First-principles data

| Crystal | Space group | Case | Theory | Remark | Result |
|---|---|---|---|---|---|
| rhombohedral BaTiO₃ | - | nickel atom occupying a barium lattice site | r²SCAN | this charge state isn't settled | Bader charge on Ni for defect charge state q = 0 1.22 e |
| tetragonal ruthenium oxide RuO₂ | P4₂/mnm | one Ar atom captured by the Ru monovacancy | r2SCAN+rVV10 on rescaled r2SCAN geometries | not checked against measurements; run without spin, though r2SCAN would give the crystal moments; the small cell strains the interstitial, raising its energy | log₁₀(N_vac/N_host) for a trapped Ar fraction of 0.5 at T = 100 °C -69.8; log₁₀(N_vac/N_host) for a trapped Ar fraction of 0.5 at T = 400 °C -38.7; log₁₀(N_vac/N_host) for a trapped Ar fraction of 0.5 at T = 800 °C -24.2 |
| H_i in a-In-Sn-Zn-O (In:Sn:Zn = 1:1:1) | - | 150-atom supercell, sample 6 | HSE06 (relaxed in HSE06) | a learned potential made the glass; the activation energy is too high, to judge by measurements on In-Ga-Zn oxides | long-range migration barrier from the lowest-energy site, charge state +1 1.49 eV |
| polar Pca2_1 Hf₀.₅Zr₀.₅O₂(001) slab between the (110) faces of two molybdenum electrodes shorted together | - | 8 cation planes thick, ordered alloy, bcc Mo strained to fit the film, single domain, polarization counted from cubic fluorite, with Ge in place of all the outermost cations at its top interface, polarized away from the top interface | PBEsol with a finer k-mesh on r2SCAN+rVV10 geometries | the same calculation in HSE06 missed its lab check; an interface reacted; the film became distorted at an interface | electron barrier height for polarization directed away from the interface 2.39 eV; electron injection barrier at the electrode to which the polarization points 1.25 eV; EF − EV at the interface that the polarisation points away from 1.67 eV; p-type SBH (polarization into the interface) 2.82 eV |
| amorphous oxide of In and Zn in the atomic ratio 2:1 | - | In atom (bonded to 5 O; 2.76 Å from the defect) at an O vacancy holding two H (charge 0; as two H on metals; the missing O was bonded to 4 In; nearest metals In at 1.9 Å, In at 2.1 Å, In at 2.4 Å, In at 2.6 Å and In at 3.4 Å) | LAK on r2SCAN geometries | such values missed their lab check, which had only other elements; a learned potential made the glass | ¹¹⁵In nuclear quadrupole coupling constant (C_Q) -197 MHz |
| excess Co atom dissolved in P-doped SiO2 glass with P:Si of 1:8 | - | mean of per-cell minimum-energy sites | PBEsol on r2SCAN geometries | not checked against measurements; the glass is a bond-switching model | ε(2+/+) − Ev 1.58 eV; ε(+/0) − Ev 3.11 eV; acceptor ionization energy (0/−) 3.69 eV |
| the reaction Al(CH3)2Cl* → Al(CH3)Cl* + CH3* on Al/Rh-terminated RhAl(110) precovered with 15.8 Al per nm² | - | 1.01 nm² cell | rev-vdW-DF2 | this method missed its lab check on clean surfaces' barriers; the surface itself rearranges | activation barrier relative to the adsorbed reactant 0.02 eV; saddle-point energy with respect to the gaseous reactant -1.29 eV; ETS(covered) − ETS(clean), both relative to the gas phase 0.32 eV |
| (101̄0) surface of AlN with one NH₂ group bonded to each outermost aluminum and one hydrogen atom to each outermost nitrogen | - | loss peak (mostly the antisymmetric N-H stretch of weakly hydrogen-bonded NH2 bonded to Hf) in the infrared difference spectrum (after less before, reacting groups only, field normal to the surface, 20 cm-1 line width) of the step N-H* + N-Hf(NH2)3* → (N)2Hf(NH2)2* + NH3 (earlier: HfCl4 binds at N-H and loses Cl as HCl, then NH3 replaces the grafted group's Cl with NH2, releasing HCl (three times)), slab model with a cell area of 0.9 nm² | r2SCAN+rVV10 | not checked against measurements; the product may have lower forms | loss of infrared intensity per cell, expressed as that of a single line of equal height 3.4 km/mol |